Within DFT (r2SCAN), tetragonal Ca$_{5}$Al$_{2}$Bi (I4/mcm) is found to have a resistivity × MFP, worst axis of 56.0 ×10⁻¹⁶ Ω m² and a transport spin polarisation of -20 %.